Relaxed structures from a DFT study of the asymmetric 40.5° grain boundary (5 -14 3)/(-5 -13 6) (Σ23) in fcc Cu

They can include metastable forms and reference structures, such as a clean host or a free molecule. Learned potentials proposed many of the starting structures, and made any amorphous part.

A form of the boundary (Cu253), relaxed in r2SCAN:
253
Lattice="9.7923 0 -0.0045 -3.2641 9.9005 0.0086 -0.3647 -1.2663 30.3783" pbc="T T T"
Cu 3.264 4.95 0
Cu 7.508 6.028 0.119
Cu 1.962 7.104 0.236
Cu 6.204 8.179 0.36
Cu 0.654 9.257 0.464
Cu 8.158 0.43 0.592
Cu 2.609 1.503 0.707
Cu 6.85 2.583 0.822
Cu 1.304 3.656 0.944
Cu 5.548 4.736 1.059
Cu 0.005 5.809 1.183
Cu 4.245 6.894 1.292
Cu -1.304 7.966 1.413
Cu 2.938 9.043 1.537
Cu 0.647 0.219 1.646
Cu 4.891 1.286 1.776
Cu -0.661 2.367 1.884
Cu 3.59 3.429 2.01
Cu 7.834 4.522 2.116
Cu 2.29 5.591 2.238
Cu 6.529 6.679 2.366
Cu 0.986 7.761 2.469
Cu 5.219 8.831 2.604
Cu 2.937 0.004 2.705
Cu 7.174 1.075 2.835
Cu 1.622 2.143 2.947
Cu 5.869 3.218 3.056
Cu 0.327 4.289 3.192
Cu 4.571 5.382 3.281
Cu -0.969 6.465 3.409
Cu 3.273 7.546 3.534
Cu -2.289 8.631 3.645
Cu 1.963 9.696 3.795
Cu -0.344 0.876 3.894
Cu 3.912 1.902 4.048
Cu 8.149 3.015 4.126
Cu 2.609 4.044 4.233
Cu 6.854 5.154 4.345
Cu 1.319 6.246 4.445
Cu 5.538 7.335 4.617
Cu 0.014 8.435 4.704
Cu 4.25 9.491 4.873
Cu 1.947 0.674 4.952
Cu 6.211 1.736 5.073
Cu 0.637 2.76 5.237
Cu 4.887 3.851 5.267
Cu -0.665 4.934 5.397
Cu 3.607 5.987 5.487
Cu -1.953 7.13 5.604
Cu 2.314 8.197 5.772
Cu 6.507 9.295 5.874
Cu 4.261 0.419 6.166
Cu 8.505 1.608 6.178
Cu 2.914 2.506 6.327
Cu 7.21 3.687 6.445
Cu 1.575 4.671 6.386
Cu 5.875 5.742 6.528
Cu 0.373 6.896 6.624
Cu 4.491 7.93 6.948
Cu -1.051 9.142 6.874
Cu 6.577 0.301 7.084
Cu 5.277 2.47 7.248
Cu 1.017 1.366 7.433
Cu 3.887 4.362 7.535
Cu -0.367 3.566 7.592
Cu -1.581 5.693 7.56
Cu 2.557 6.445 7.587
Cu 6.787 7.636 7.799
Cu 8.797 0.06 7.981
Cu 1.663 8.712 8.134
Cu 1.835 3.538 8.486
Cu 7.63 2.257 8.609
Cu -0.574 7.713 8.623
Cu 4.899 6.092 8.672
Cu 3.14 0.415 8.882
Cu 5.458 1.138 9.095
Cu 0.665 5.709 9.263
Cu -2.321 9.302 9.336
Cu 5.807 3.813 9.473
Cu 5.177 8.217 9.575
Cu -1.675 4.719 9.671
Cu 2.886 7.113 9.728
Cu 3.642 2.694 9.817
Cu 1.292 1.702 10.009
Cu 8.773 0.643 10.284
Cu 3.228 9.392 10.398
Cu 0.885 8.295 10.467
Cu 3.884 5.054 10.684
Cu 6.18 6.116 10.684
Cu -1.417 7.143 10.671
Cu -0.649 2.947 10.907
Cu 1.634 4.016 10.855
Cu 6.809 1.923 11.023
Cu 4.499 0.762 11.253
Cu 2.259 -0.295 11.358
Cu 6.51 8.526 11.575
Cu 1.877 6.335 11.748
Cu 4.224 7.411 11.716
Cu -0.349 5.272 11.781
Cu 7.153 4.221 11.895
Cu 4.885 3.168 11.968
Cu 2.607 2.091 12.129
Cu 0.334 1.017 12.296
Cu 7.802 -0.08 12.447
Cu 2.23 8.71 12.569
Cu -0.06 7.647 12.709
Cu 5.187 5.483 12.915
Cu -2.34 6.558 12.852
Cu 2.922 4.444 12.986
Cu 0.638 3.377 13.081
Cu 8.146 2.299 13.165
Cu 5.854 1.222 13.306
Cu 3.562 0.132 13.481
Cu -1.98 8.958 13.633
Cu 5.512 7.862 13.784
Cu 3.209 6.777 13.89
Cu 0.926 5.718 13.977
Cu -1.334 4.647 14.063
Cu 3.915 2.519 14.249
Cu 6.189 3.577 14.151
Cu 1.631 1.443 14.384
Cu 9.119 0.353 14.516
Cu 3.553 9.165 14.654
Cu 1.262 8.081 14.812
Cu -1.023 7.007 14.959
Cu 6.488 5.925 15.07
Cu 1.937 3.8 15.226
Cu 4.213 4.856 15.153
Cu -0.339 2.731 15.309
Cu 7.172 1.649 15.42
Cu 4.887 0.575 15.567
Cu 2.597 -0.509 15.725
Cu -2.97 8.303 15.863
Cu 4.518 7.213 15.995
Cu 2.234 6.137 16.13
Cu -0.04 5.079 16.228
Cu 7.484 4.008 16.316
Cu 5.223 2.938 16.402
Cu 2.941 1.879 16.489
Cu 0.637 0.794 16.596
Cu 8.13 -0.302 16.746
Cu 2.587 8.524 16.898
Cu 0.296 7.434 17.073
Cu -1.997 6.357 17.214
Cu 5.512 5.279 17.298
Cu 3.227 4.212 17.393
Cu 8.489 2.098 17.527
Cu 0.962 3.172 17.464
Cu 6.209 1.009 17.671
Cu 3.92 -0.054 17.81
Cu -1.653 8.736 17.932
Cu 5.815 7.639 18.083
Cu 3.542 6.565 18.25
Cu 1.265 5.488 18.411
Cu -1.003 4.435 18.484
Cu 4.272 2.32 18.631
Cu 6.499 3.384 18.598
Cu 1.926 1.245 18.663
Cu -0.361 0.13 18.804
Cu 3.89 8.951 19.021
Cu 1.65 7.894 19.126
Cu -0.659 6.733 19.356
Cu 4.516 4.64 19.524
Cu 6.798 5.709 19.472
Cu 7.566 1.513 19.708
Cu -0.031 2.54 19.695
Cu 2.265 3.602 19.695
Cu 5.264 0.361 19.912
Cu 2.922 -0.736 19.981
Cu -2.623 8.013 20.095
Cu 4.857 6.954 20.37
Cu 2.508 5.962 20.562
Cu 3.264 1.543 20.651
Cu 7.825 3.937 20.708
Cu 0.972 0.439 20.804
Cu 0.342 4.843 20.906
Cu 8.471 -0.646 21.043
Cu 5.484 2.947 21.116
Cu 0.692 7.518 21.284
Cu 3.01 8.241 21.497
Cu 1.251 2.564 21.707
Cu 6.724 0.943 21.756
Cu -1.481 6.398 21.77
Cu 4.314 5.118 21.893
Cu 4.486 -0.056 22.245
Cu -2.647 8.596 22.398
Cu -0.637 1.02 22.58
Cu 3.593 2.211 22.792
Cu 7.73 2.962 22.819
Cu 2.262 4.294 22.844
Cu 6.516 5.09 22.787
Cu 5.133 7.289 22.946
Cu 0.873 6.185 23.131
Cu -0.428 8.355 23.295
Cu 1.658 0.726 23.431
Cu 7.2 -0.486 23.505
Cu 5.777 1.76 23.755
Cu 0.275 2.914 23.851
Cu -1.061 4.969 23.934
Cu 4.574 3.985 23.993
Cu 3.236 6.15 24.052
Cu -2.356 7.048 24.201
Cu 1.888 8.237 24.213
Cu -0.357 -0.639 24.505
Cu 3.836 0.459 24.607
Cu 8.102 1.526 24.775
Cu 2.543 2.669 24.892
Cu 6.815 3.722 24.982
Cu 1.263 4.805 25.113
Cu 5.512 5.896 25.142
Cu -0.062 6.92 25.306
Cu 4.202 7.982 25.427
Cu 1.899 -0.835 25.506
Cu 6.136 0.221 25.675
Cu 0.611 1.321 25.762
Cu 4.831 2.41 25.934
Cu -0.705 3.502 26.034
Cu 3.541 4.612 26.146
Cu -1.999 5.641 26.253
Cu 2.237 6.754 26.331
Cu 6.494 7.78 26.485
Cu 4.187 -1.04 26.584
Cu 8.438 0.025 26.734
Cu 2.877 1.11 26.845
Cu 7.119 2.191 26.97
Cu 1.578 3.274 27.098
Cu 5.823 4.367 27.187
Cu 0.281 5.438 27.323
Cu 4.528 6.513 27.432
Cu -1.025 7.581 27.544
Cu 3.213 8.652 27.674
Cu 0.93 -0.175 27.775
Cu 5.164 0.895 27.91
Cu -0.38 1.977 28.013
Cu 3.859 3.065 28.141
Cu -1.684 4.134 28.263
Cu 2.56 5.227 28.369
Cu 6.81 6.289 28.495
Cu 1.259 7.37 28.603
Cu 5.503 8.437 28.733
Cu 3.212 -0.387 28.842
Cu 7.453 0.69 28.966
Cu 1.905 1.762 29.087
Cu 6.144 2.847 29.196
Cu 0.601 3.92 29.32
Cu 4.845 5 29.435
Cu -0.701 6.073 29.557
Cu 3.54 7.153 29.672
Cu -2.009 8.226 29.787
Cu 5.495 -0.601 29.915
Cu -0.054 0.477 30.019
Cu 4.187 1.552 30.143
Cu -1.358 2.628 30.26

A form of the boundary (Cu257), relaxed in r2SCAN:
257
Lattice="9.7923 0 -0.0019 -3.2641 9.9005 0.0058 2.215 1.3561 30.8931" pbc="T T T"
Cu 5.392 5.492 0.031
Cu -0.178 6.594 0.19
Cu 4.087 7.657 0.257
Cu -1.476 8.732 0.422
Cu 2.776 9.788 0.523
Cu 0.484 0.953 0.685
Cu 4.743 2.014 0.751
Cu -0.815 3.096 0.897
Cu 3.429 4.198 0.999
Cu 7.671 5.295 1.097
Cu 2.119 6.382 1.227
Cu 6.366 7.454 1.334
Cu 0.808 8.519 1.502
Cu 5.057 9.573 1.599
Cu 2.762 0.73 1.738
Cu 7.012 1.785 1.831
Cu 1.459 2.901 1.983
Cu 5.734 3.964 1.998
Cu 0.15 5.082 2.163
Cu 4.423 6.161 2.247
Cu -1.143 7.263 2.441
Cu 3.108 8.317 2.529
Cu -2.46 9.344 2.72
Cu 5.059 0.514 2.811
Cu 9.261 1.581 2.933
Cu 3.785 2.636 2.94
Cu 7.98 3.756 3.066
Cu 2.412 4.9 3.197
Cu 6.713 5.97 3.311
Cu 1.153 7.022 3.503
Cu 5.402 8.117 3.621
Cu -0.179 9.187 3.795
Cu 7.355 0.3 3.942
Cu 1.737 1.368 3.972
Cu 6.065 2.423 4.048
Cu 4.786 4.59 4.145
Cu 0.38 3.544 4.168
Cu -0.808 5.736 4.35
Cu 3.436 6.799 4.436
Cu 2.153 8.98 4.847
Cu 2.686 3.323 4.937
Cu -2.125 7.877 4.883
Cu 6.359 10.014 5.013
Cu 4.086 1.206 5.154
Cu 8.288 2.303 5.208
Cu 7.133 4.413 5.238
Cu 5.653 6.562 5.468
Cu 1.159 5.243 5.739
Cu 0.205 7.66 5.677
Cu 4.441 8.658 6.04
Cu -1.169 10 6.067
Cu 6.371 0.977 6.249
Cu 5.185 3.156 6.197
Cu 3.676 5.08 6.205
Cu 0.739 2.226 6.296
Cu 2.394 7.219 6.555
Cu -1.38 6.05 6.687
Cu 8.63 0.879 7.116
Cu 2.911 2.816 7.147
Cu 6.136 5.113 7.223
Cu 1.335 9.423 7.249
Cu 6.571 7.552 7.531
Cu -0.224 4.091 7.73
Cu -0.888 8.301 7.68
Cu 7.28 2.955 7.833
Cu 4.318 6.533 7.917
Cu 2.113 5.113 8.022
Cu 4.991 1.897 8.236
Cu 2.772 0.805 8.398
Cu 7.044 9.752 8.463
Cu 4.676 8.815 8.565
Cu 0.148 6.408 8.774
Cu 2.357 7.614 8.857
Cu 0.787 2.237 9.043
Cu 7.673 5.401 8.978
Cu 5.268 4.267 9.178
Cu 8.287 1.169 9.443
Cu 3.062 3.233 9.411
Cu 2.721 9.96 9.484
Cu 0.444 8.839 9.691
Cu 7.948 7.77 9.814
Cu 5.705 6.715 9.881
Cu 8.614 3.484 10.135
Cu 1.056 4.513 10.142
Cu 3.383 5.635 10.085
Cu 6.339 2.404 10.33
Cu 4.067 1.307 10.529
Cu -1.513 10.183 10.603
Cu 6.007 9.099 10.699
Cu 3.742 8.013 10.836
Cu 1.401 6.893 10.992
Cu -0.86 5.847 11.083
Cu 6.661 4.773 11.203
Cu 4.384 3.685 11.415
Cu 9.592 1.579 11.503
Cu 2.05 2.598 11.488
Cu 4.038 10.376 11.644
Cu 1.773 9.275 11.776
Cu -0.533 8.224 11.918
Cu 6.973 7.152 12.03
Cu 4.708 6.07 12.15
Cu 2.394 4.965 12.277
Cu 0.094 3.913 12.375
Cu 7.631 2.846 12.46
Cu 5.365 1.751 12.628
Cu 3.073 0.676 12.743
Cu 7.302 9.528 12.831
Cu 5.023 8.445 12.951
Cu 2.741 7.343 13.076
Cu 0.442 6.275 13.214
Cu 7.951 5.215 13.327
Cu 5.687 4.131 13.47
Cu 3.388 3.033 13.597
Cu 1.09 1.972 13.687
Cu 8.604 0.912 13.767
Cu 3.065 9.72 13.902
Cu 0.789 8.642 14.026
Cu 8.286 7.584 14.15
Cu 5.999 6.507 14.273
Cu 3.718 5.412 14.383
Cu 1.422 4.331 14.506
Cu 8.923 3.27 14.619
Cu 6.655 2.196 14.737
Cu 4.376 1.107 14.873
Cu -1.173 9.94 14.976
Cu 6.328 8.879 15.072
Cu 4.04 7.793 15.191
Cu 1.757 6.702 15.318
Cu -0.528 5.636 15.446
Cu 6.98 4.571 15.574
Cu 4.697 3.48 15.702
Cu 2.409 2.393 15.82
Cu 9.91 1.333 15.917
Cu 4.361 10.166 16.02
Cu 2.082 9.077 16.156
Cu -0.186 8.003 16.274
Cu 7.315 6.942 16.387
Cu 5.019 5.86 16.51
Cu 2.738 4.765 16.62
Cu 0.451 3.689 16.743
Cu 7.948 2.63 16.867
Cu 5.672 1.552 16.991
Cu 0.133 10.36 17.125
Cu 7.647 9.301 17.206
Cu 5.349 8.24 17.296
Cu 3.05 7.142 17.423
Cu 0.786 6.057 17.566
Cu 8.295 4.998 17.679
Cu 5.996 3.93 17.817
Cu 3.714 2.828 17.942
Cu 1.436 1.745 18.062
Cu 5.664 10.597 18.149
Cu 3.372 9.522 18.265
Cu 1.106 8.426 18.433
Cu 8.643 7.36 18.518
Cu 6.343 6.308 18.616
Cu 4.029 5.203 18.743
Cu 1.764 4.121 18.863
Cu 9.27 3.049 18.975
Cu 6.964 1.997 19.117
Cu 4.699 0.896 19.249
Cu 6.687 8.675 19.405
Cu -0.855 9.693 19.39
Cu 4.353 7.587 19.478
Cu 2.076 6.5 19.69
Cu 9.597 5.425 19.81
Cu 7.336 4.379 19.901
Cu 4.995 3.26 20.057
Cu 2.73 2.174 20.194
Cu 10.25 1.09 20.29
Cu 4.67 9.965 20.364
Cu 2.398 8.869 20.562
Cu 5.354 5.638 20.808
Cu 7.681 6.76 20.751
Cu 0.124 7.788 20.758
Cu 3.032 4.558 21.012
Cu 0.789 3.503 21.079
Cu 8.293 2.434 21.202
Cu 6.016 1.312 21.409
Cu 5.675 8.04 21.482
Cu 0.45 10.104 21.45
Cu 3.469 7.006 21.715
Cu 7.95 9.036 21.85
Cu 1.064 5.871 21.915
Cu 6.38 3.659 22.035
Cu 8.59 4.865 22.119
Cu 4.061 2.458 22.328
Cu 1.693 1.521 22.43
Cu 5.965 10.467 22.495
Cu 3.746 9.375 22.657
Cu 6.624 6.16 22.871
Cu 4.419 4.739 22.976
Cu 1.457 8.318 23.06
Cu 9.625 2.972 23.212
Cu 8.961 7.181 23.163
Cu 2.166 3.72 23.362
Cu 7.402 1.85 23.644
Cu 2.601 6.16 23.67
Cu 5.827 8.456 23.745
Cu 0.107 10.394 23.777
Cu 10.117 5.223 24.205
Cu 6.343 4.053 24.338
Cu 7.998 9.047 24.597
Cu 2.366 10.295 24.644
Cu 5.061 6.193 24.687
Cu 3.552 8.116 24.696
Cu 9.906 1.273 24.826
Cu 4.296 2.614 24.853
Cu 8.532 3.613 25.216
Cu 7.578 6.03 25.154
Cu 3.084 4.711 25.425
Cu 1.604 6.86 25.655
Cu 0.449 8.97 25.685
Cu 4.651 10.066 25.739
Cu 2.378 1.259 25.88
Cu 6.584 2.293 26.046
Cu 10.863 3.395 26.01
Cu 6.051 7.949 25.956
Cu 5.301 4.474 26.457
Cu 9.545 5.537 26.543
Cu 3.951 6.683 26.748
Cu 8.358 7.729 26.725
Cu 2.672 8.849 26.845
Cu 7.001 9.905 26.921
Cu 1.382 10.972 26.95
Cu 8.916 2.085 27.098
Cu 3.336 3.155 27.272
Cu 7.584 4.251 27.39
Cu 2.024 5.303 27.582
Cu 6.325 6.372 27.696
Cu 0.757 7.516 27.826
Cu 4.952 8.637 27.952
Cu -0.524 9.692 27.959
Cu 3.678 10.758 28.082
Cu 11.197 1.928 28.173
Cu 5.629 2.956 28.364
Cu 9.88 4.009 28.452
Cu 4.314 5.111 28.646
Cu 8.587 6.191 28.73
Cu 3.003 7.309 28.895
Cu 7.278 8.372 28.91
Cu 1.725 9.488 29.062
Cu 5.976 10.543 29.154
Cu 3.68 1.7 29.293
Cu 7.929 2.754 29.391
Cu 2.371 3.818 29.559
Cu 6.618 4.891 29.666
Cu 1.066 5.978 29.796
Cu 5.308 7.074 29.894
Cu 9.552 8.176 29.996
Cu 3.994 9.259 30.141
Cu 8.253 10.319 30.208
Cu 5.962 1.484 30.37
Cu 10.213 2.54 30.471
Cu 4.65 3.616 30.636
Cu 8.915 4.678 30.703
Cu 3.345 5.781 30.861

A form of the boundary (Cu266), relaxed in r2SCAN:
266
Lattice="9.7923 0 -0.0095 -3.2641 9.9005 0.0004 1.5322 2.0056 31.954" pbc="T T T"
Cu 7.013 0.543 0.063
Cu 1.472 1.613 0.157
Cu 5.702 2.699 0.301
Cu 0.166 3.761 0.396
Cu 4.398 4.847 0.54
Cu -1.139 5.911 0.651
Cu 3.101 6.993 0.776
Cu -2.444 8.068 0.898
Cu 1.801 9.148 1.002
Cu 9.304 0.328 1.115
Cu 3.754 1.406 1.233
Cu 7.992 2.484 1.34
Cu 2.445 3.546 1.472
Cu 6.679 4.63 1.593
Cu 1.148 5.684 1.702
Cu 5.377 6.782 1.846
Cu -0.148 7.841 1.933
Cu 4.078 8.945 2.083
Cu -1.461 10.022 2.166
Cu 6.035 1.204 2.305
Cu 0.495 2.268 2.399
Cu 4.717 3.343 2.551
Cu -0.819 4.399 2.642
Cu 3.409 5.475 2.791
Cu 7.669 6.537 2.897
Cu 2.13 7.63 3.009
Cu 6.37 8.723 3.12
Cu 0.831 9.805 3.223
Cu 8.329 1.008 3.338
Cu 2.784 2.06 3.489
Cu 7.007 3.152 3.589
Cu 1.468 4.168 3.745
Cu 5.675 5.271 3.844
Cu 0.18 6.288 3.927
Cu 4.393 7.412 4.083
Cu -1.129 8.491 4.115
Cu 3.089 9.622 4.313
Cu 0.833 0.797 4.402
Cu 5.067 1.875 4.575
Cu -0.478 2.953 4.661
Cu 3.731 3.995 4.842
Cu 8.002 5.02 4.938
Cu 2.428 6.07 5.046
Cu 6.658 7.156 5.097
Cu 1.153 8.245 5.194
Cu 5.395 9.427 5.297
Cu 3.133 0.529 5.433
Cu 7.357 1.691 5.558
Cu 1.824 2.694 5.818
Cu 6.044 3.903 5.858
Cu -0.843 6.938 6.042
Cu 0.52 4.775 6.104
Cu 4.616 5.891 6.239
Cu 3.39 8.056 6.214
Cu -2.073 9.093 6.29
Cu 9.605 1.538 6.609
Cu 2.042 10.237 6.613
Cu 4.105 2.533 6.811
Cu 8.376 3.702 7.133
Cu 5.635 7.912 7.162
Cu 6.956 5.849 7.293
Cu 1.578 6.632 7.294
Cu 0.144 8.679 7.341
Cu 2.755 4.491 7.378
Cu 4.343 9.975 7.492
Cu 6.369 2.377 7.631
Cu 2.338 1.042 7.677
Cu -0.602 5.991 8.179
Cu 5.139 4.491 8.255
Cu 6.695 9.834 8.26
Cu 0.914 2.954 8.404
Cu 2.465 8.536 8.353
Cu 8.456 1.812 8.938
Cu 3.57 6.343 9.069
Cu -1.543 8.226 9.107
Cu 6.067 0.786 9.296
Cu 4.028 2.341 9.308
Cu 1.353 5.211 9.415
Cu 5.875 7.353 9.377
Cu 0.55 9.776 9.363
Cu 8.815 4.129 9.652
Cu 6.491 3.132 9.877
Cu 1.734 0.898 10.015
Cu 1.52 7.562 10.332
Cu 3.853 8.62 10.314
Cu 6.042 9.681 10.418
Cu 6.827 5.442 10.482
Cu -0.682 6.449 10.549
Cu 4.472 4.415 10.613
Cu 2.211 3.277 10.704
Cu 9.741 2.216 10.986
Cu 7.449 1.136 11.224
Cu -0.437 8.835 11.367
Cu 1.897 9.879 11.364
Cu 4.831 6.702 11.513
Cu 7.135 7.752 11.469
Cu 2.563 5.664 11.565
Cu 0.327 4.566 11.756
Cu 7.808 3.514 11.909
Cu 3.186 1.34 12.015
Cu 5.432 2.405 11.951
Cu -2.347 10.145 12.337
Cu 2.863 7.961 12.543
Cu 5.115 9.028 12.515
Cu 0.597 6.93 12.632
Cu 8.104 5.837 12.735
Cu 5.814 4.768 12.76
Cu 3.514 3.716 12.866
Cu 1.274 2.628 13.054
Cu 8.774 1.538 13.248
Cu 3.187 10.357 13.403
Cu 0.879 9.283 13.502
Cu -1.389 8.196 13.606
Cu 6.128 7.103 13.695
Cu 3.856 6.053 13.767
Cu 1.591 5.009 13.878
Cu 9.113 3.915 14.005
Cu 6.794 2.829 14.098
Cu 4.483 1.768 14.204
Cu -1.045 10.589 14.382
Cu 6.454 9.479 14.559
Cu 4.156 8.399 14.7
Cu 1.885 7.354 14.777
Cu 7.119 5.18 14.945
Cu -0.389 6.275 14.866
Cu 4.84 4.126 15.017
Cu 2.558 3.072 15.156
Cu 10.071 1.973 15.321
Cu 4.511 10.78 15.48
Cu 2.207 9.714 15.618
Cu -0.087 8.637 15.728
Cu 7.422 7.539 15.829
Cu 5.15 6.468 15.933
Cu 2.88 5.429 16.023
Cu 0.608 4.358 16.127
Cu 8.116 3.26 16.228
Cu 5.822 2.183 16.338
Cu 3.518 1.117 16.476
Cu -2.041 9.924 16.635
Cu 5.471 8.826 16.8
Cu 3.19 7.771 16.939
Cu 0.91 6.717 17.011
Cu 8.418 5.622 17.09
Cu 6.144 4.543 17.179
Cu 3.874 3.498 17.256
Cu 1.575 2.418 17.397
Cu 9.075 1.308 17.574
Cu 3.546 10.129 17.752
Cu 1.235 9.068 17.858
Cu -1.083 7.982 17.951
Cu 6.439 6.888 18.078
Cu 4.173 5.844 18.189
Cu 9.418 3.701 18.35
Cu 1.901 4.794 18.261
Cu 7.15 2.614 18.454
Cu 4.843 1.541 18.553
Cu -0.745 10.359 18.708
Cu 6.755 9.269 18.902
Cu 4.515 8.181 19.09
Cu -0.075 6.06 19.221
Cu 2.215 7.129 19.196
Cu 7.432 4.968 19.324
Cu 2.914 2.869 19.441
Cu 5.167 3.937 19.413
Cu 10.376 1.752 19.619
Cu 4.844 10.557 19.941
Cu 0.222 8.383 20.047
Cu 2.597 9.492 20.005
Cu 7.702 7.331 20.2
Cu 3.198 5.195 20.443
Cu 5.466 6.233 20.391
Cu 0.895 4.145 20.487
Cu 6.132 2.019 20.592
Cu 8.466 3.062 20.589
Cu 0.581 10.761 20.732
Cu -1.711 9.681 20.97
Cu 3.558 7.482 21.343
Cu 5.819 8.62 21.252
Cu 8.711 5.448 21.407
Cu 1.987 2.216 21.538
Cu 1.202 6.456 21.474
Cu 4.176 3.277 21.642
Cu 6.509 4.336 21.624
Cu 6.296 10.999 21.941
Cu 1.538 8.765 22.079
Cu -0.785 7.768 22.304
Cu 6.676 6.686 22.541
Cu 7.48 2.121 22.593
Cu 2.154 4.544 22.579
Cu 4.001 9.556 22.648
Cu 1.962 11.111 22.66
Cu 9.572 3.671 22.849
Cu 4.459 5.554 22.887
Cu -0.427 10.085 23.018
Cu 5.565 3.362 23.603
Cu 7.116 8.943 23.552
Cu 1.334 2.063 23.696
Cu 2.89 7.406 23.701
Cu 8.631 5.906 23.777
Cu 1.66 9.521 24.325
Cu 5.692 10.855 24.279
Cu 3.686 1.922 24.464
Cu 7.885 3.218 24.615
Cu 5.274 7.406 24.578
Cu 6.451 5.265 24.662
Cu 1.073 6.048 24.663
Cu 2.394 3.986 24.794
Cu -0.347 8.195 24.823
Cu 3.925 9.365 25.145
Cu 5.987 1.66 25.343
Cu -1.575 10.359 25.347
Cu 10.102 2.804 25.666
Cu 4.639 3.842 25.742
Cu 3.413 6.006 25.717
Cu 8.872 4.959 25.914
Cu 7.509 7.122 25.852
Cu 1.986 7.994 26.098
Cu 6.205 9.203 26.138
Cu 0.673 10.206 26.398
Cu 4.896 11.368 26.523
Cu 2.634 2.47 26.659
Cu 6.876 3.653 26.762
Cu 1.371 4.742 26.859
Cu 5.601 5.827 26.91
Cu 0.027 6.877 27.018
Cu 4.299 7.903 27.114
Cu 8.507 8.945 27.295
Cu 2.962 10.023 27.381
Cu 4.941 2.275 27.643
Cu 7.197 11.1 27.554
Cu 9.158 3.406 27.841
Cu 3.636 4.486 27.873
Cu 7.849 5.609 28.029
Cu 2.354 6.626 28.112
Cu 6.561 7.729 28.211
Cu 1.022 8.745 28.367
Cu 5.246 9.837 28.467
Cu -0.299 10.889 28.618
Cu 7.198 2.092 28.733
Cu 1.66 3.174 28.836
Cu 5.9 4.267 28.947
Cu 0.36 5.36 29.059
Cu 4.62 6.422 29.165
Cu 8.848 7.498 29.314
Cu 3.313 8.554 29.405
Cu 7.535 9.63 29.557
Cu 1.994 10.693 29.651
Cu 9.49 1.875 29.79
Cu 3.951 2.952 29.873
Cu 8.177 4.056 30.023
Cu 2.653 5.115 30.11
Cu 6.881 6.213 30.254
Cu 1.35 7.267 30.363
Cu 5.584 8.351 30.484
Cu 0.037 9.414 30.616
Cu 4.276 10.491 30.723
Cu -1.275 11.569 30.841
Cu 6.228 2.749 30.954
Cu 10.473 3.829 31.058
Cu 4.928 4.904 31.18
Cu 9.169 5.986 31.305
Cu 3.631 7.05 31.416
Cu 7.863 8.136 31.56
Cu 2.327 9.198 31.655
Cu 6.557 10.284 31.799
Cu 1.016 11.354 31.893
